* ScIn4GaN6 [C2/m, No. 12]: DFT-PBEsol polycrystalline shear wave velocity 3.608 km s⁻¹, Debye temperature ΘD from the average sound velocity 524.4 K
* zinc blende Sn0.5Ge0.5: WC polycrystalline shear wave velocity 2.363 km s⁻¹, Debye temperature ΘD from the average sound velocity 253.7 K
* GaAl2SbAs2 [I-4m2]: DFT-PBE polycrystalline shear wave velocity 2.875 km s⁻¹, Debye temperature ΘD from the average sound velocity 321.6 K
* B4N3P [Pmm2, No. 25]: GFN1-xTB (tight binding) polycrystalline shear wave velocity 8.710 km s⁻¹, Debye temperature ΘD from the average sound velocity 1470 K